DFT results

crystal & symmetry & system & method & remark & result \\
\hline
Cl₄F₂K₂Ru & No. 12 & Ca_K, 1 out of 8 & DFT-PBEsol & - & avg. dopant–NN distance 2.274 angstrom; lattice volume change on a per-atom basis 7.256 % \\
LiSeAsS & Cm & Si substituting for As, 1 in 8 & DFT-PBEsol & doubtful: the cell's symmetry or starting geometry may have kept it from a lower structure & avg. dopant–NN distance 2.109 angstrom \\